{"compound": "amorphous InGaZnO4 of low density (5.53 g/cm³)", "system": "H atom (of a hydroxyl; nearest O at 0.987 and 1.96 Å; its O has Ga at 2.05 Å (which has 4 O), In at 2.30 Å (6 O), In at 2.39 Å (5 O)) at an O vacancy holding two H (charge +2; as one H on metal and a hydroxyl; the missing O was bonded to 2 In, 1 Ga and 1 Zn; nearest metals Ga at 1.7 Å, Zn at 2.0 Å, In at 2.6 Å, In at 2.9 Å and Ga at 3.1 Å)", "method": "r2SCAN meta-GGA", "remark": "such values missed their lab check, which had only other elements; a learned potential made the glass", "quadrupole coupling C_Q of ²H [MHz]": 0.235, "field-gradient asymmetry η": 0.03}